- LuAl2GaN4 (Pmm2): rMS-RPBEl calculated Eg^dir 2.814 eV
- tetragonal NaGaSnO4 (I-4): GGA-PBEsol calculated Eg^dir 2.387 eV
- trigonal BaTiP2O8 (P-3m1): HSE06 hybrid DFT calculated Eg^dir 4.168 eV
- cubic TiMnCoSn (F-43m), -1.5% biaxial strain parallel to (001): HSE06 hybrid DFT calculated Eg^dir 1.268 eV, E_strain 7.992 meV atom⁻¹, avg. in-plane stress (+ = tension) -6.437 GPa
- trigonal Ba2ZnF6 (P-3m1), -0.75% axial strain in the [0001] direction: N12 calculated Eg^dir 6.529 eV
- BeMg3Te4 (Cm), -1.5% uniaxial strain along [010], other dimensions held: HSE06 hybrid DFT calculated Eg^dir 3.111 eV
- CsCdAs (C2/m): HSE06 hybrid DFT calculated Eg^dir 1.208 eV
- monoclinic PbCd3S4 (Cm), +2% biaxial strain parallel to (100): r²SCANh calculated Eg^dir 2.686 eV